| Compound | System | Theory | Remark | Binding energy relative to interstitial H 5.0 Å into amorphous InGaZnO₄, bound positive, Fermi level at the amorphous InGaZnO₄ conduction band edge [eV] |
|---|---|---|---|---|
| C replacing O, with added H, close to the interface of the a-SiO₂/a-InGaZnO₄ heterostructure, model no. 2 | 6.6 Å into the a-InGaZnO₄ from interface 1 | DFT-HSE06 | one site in one model; includes a wider rearrangement of the stack; an unsure charge correction; not checked against measurements | 0.49 |